DFT results

We ran HSE06 on BaLa3Pd (Pm-3m) (on the lattice of BaSr3Pd) and found that its electronic DOS in a window of about ±0.2 eV centered on the Fermi energy is 1.839 states/eV per atom. We ran MS2 on CaZnGa3 (I-4m2) and found that its electronic DOS in a window of about ±0.2 eV centered on the Fermi energy is 0.197 states/eV per atom. When BaAuSn3 (I4mm) is calculated with r2SCAN, the electronic DOS in a window of about ±0.2 eV centered on the Fermi energy is 0.243 states/eV per atom. We ran MGGAC on In5P2Bi3 (I-4m2) and found that its electronic DOS in a window of about ±0.2 eV centered on the Fermi energy is 0.036 states/eV per atom. When BaOsO3 (Pm-3m) (at 16 GPa) is calculated with HSE06, the electronic DOS in a window of about ±0.2 eV centered on the Fermi energy is 0.613 states/eV per atom. We ran vdW-DF-cx on Ru2Ir (P6_3/mmc) and found that its electronic DOS in a window of about ±0.2 eV centered on the Fermi energy is 0.813 states/eV per atom. When La2Ni3Ge (P-6m2) (-1% biaxial strain in the (0001) plane) is calculated with MS0, the electronic DOS in a window of about ±0.2 eV centered on the Fermi energy is 0.685 states/eV per atom, the E_strain is 2.091 meV per atom and the average of the two in-plane principal stresses (tension taken as positive) is -1.909 GPa. When Sn7C (P-43m) (+4.5% shear strain between [001] and [110]) is calculated with PBEsol, the electronic DOS in a window of about ±0.2 eV centered on the Fermi energy is 0.382 states/eV per atom, the E_strain is 3.745 meV per atom and the shear stress component is 0.883 GPa. We ran BLYP on IrNiSi2 (Pmm2) and found that its electronic DOS in a window of about ±0.2 eV centered on the Fermi energy is 0.316 states/eV per atom and its mean Fermi speed is 5.161 10⁵ m/s. We ran HSE06 on Pd2Ge (I4/mmm) and found that its electronic DOS in a window of about ±0.2 eV centered on the Fermi energy is 0.241 states/eV per atom and its mean Fermi speed is 11.14 10⁵ m/s. We ran PBEsol on Nb3WMo4 (P4/mmm) and found that its electronic DOS in a window of about ±0.2 eV centered on the Fermi energy is 0.544 states/eV per atom, its G_Hill is 97.47 GPa, its aggregate Young's modulus Y (VRH) is 258.5 GPa, its elastic stiffness coefficient c11 is 430.1 GPa, its elastic stiffness coefficient c12 is 159.2 GPa and its elastic stiffness coefficient c13 is 157.1 GPa. We ran optB88-vdW on MoAlSi (Fdd2) (on the lattice of TaAlSi) and found that its electronic DOS in a window of about ±0.2 eV centered on the Fermi energy is 0.733 states/eV per atom. When CoPtAl2 (Pmc21) (on the lattice of CoCuAl2) is calculated with PBEsol, the electronic DOS in a window of about ±0.2 eV centered on the Fermi energy is 0.560 states/eV per atom, the electron spin polarization in an energy window around EF is -21.08 % and the largest on-site spin moment is 0.184 μB. We ran MS-B86bl on Cu2IrHg (P4/mmm) (on the lattice of Cu2IrZn) and found that its electronic DOS in a window of about ±0.2 eV centered on the Fermi energy is 0.484 states/eV per atom and its mean Fermi speed is 5.201 10⁵ m/s. We ran PBEsol on Ni2CuSn (I4/mmm) (+2% biaxial strain in the (001) plane, other dimensions held) and found that its electronic DOS in a window of about ±0.2 eV centered on the Fermi energy is 0.597 states/eV per atom, its mean Fermi speed is 4.998 10⁵ m/s, its E_strain is 10.74 meV per atom and its average of the two in-plane principal stresses (tension taken as positive) is 6.266 GPa. We ran PBEsol on TiTaCo2Si2 (Amm2) (-3.6% biaxial strain in the (010) plane) and found that its electronic DOS in a window of about ±0.2 eV centered on the Fermi energy is 0.841 states/eV per atom, its E_strain is 10.63 meV per atom and its average of the two in-plane principal stresses (tension taken as positive) is -2.317 GPa.